First-principles data

DFT (LDA) run on tetragonal ordered CdS0.5Se0.5 (P-4m2), neutral Se vacancy, (001) biaxial strain ε = +1.5%, 32-atom cell, relative to the pure elements (remark: doubtful: it includes the strain energy of another functional's geometry) finished: defect formation energy = 3.00 eV
MACE-MPA-0 (machine-learned potential) run on SiP, neutral Si-on-P antisite defect (site 3 of 3) in a sheet, 36-atom supercell, P-rich conditions finished: defect formation energy = 1.41 eV
PBE+D3(BJ) run on trigonal ordered MoS0.5SeTe0.5 (P3m1), neutral native Te interstitial, relative to the pure elements, supercell of 24 atoms finished: defect formation energy = 3.62 eV
PET-OMat-S (machine-learned potential) run on tetragonal ordered Ga0.2Al0.8P (I-4), neutral P vacancy (next to 4 Al), relative to the pure elements, supercell of 30 atoms finished: defect formation energy = 3.82 eV
MACE-MPA-0 (machine-learned potential) run on triclinic ordered Ta0.25Nb0.75P (P1), neutral Nb vacancy (site 1 of 3), relative to the pure elements, supercell of 24 atoms finished: defect formation energy = 3.07 eV
PET-OMat-S (machine-learned potential) run on orthorhombic ordered Zr0.5Ti0.5H (Pmmm), neutral Zr vacancy, relative to the pure elements, supercell of 32 atoms finished: defect formation energy = 2.25 eV
PET-OMat-S (machine-learned potential) run on monoclinic W4Mo2Ir3Ag3 (Pm), neutral Ag-on-Ir antisite defect (next to 2 Ag, 2 Ir, 4 Mo and 4 W), relative to the pure elements, supercell of 24 atoms finished: defect formation energy = 1.94 eV
DFT-PBE run on rhombohedral PbSnSTe (R3m), neutral Te vacancy, relative to the pure elements, supercell of 28 atoms finished: defect formation energy = 1.96 eV
vdW-DF-cx run on tetragonal SiC (I4/mmm), neutral C vacancy, in-plane strain: +2% biaxial, plane: (001), cell size: 32 atoms, μ_Si at the Si-rich limit (remark: doubtful: it includes the strain energy of another functional's geometry) finished: defect formation energy = 1.34 eV
DFT-PBEsol run on InScZnO4 (R3m), neutral F interstitial, 28-atom cell, from the pure elements finished: defect formation energy = -0.88 eV
DFT-PBE run on GaAl5As6 (C2/m), neutral As interstitial, 36-atom cell, from the pure elements finished: defect formation energy = 1.49 eV
PET-OMat-S (machine-learned potential) run on α-GeTe (R3m), neutral native Te interstitial, 32-atom supercell, Ge-rich conditions finished: defect formation energy = 2.65 eV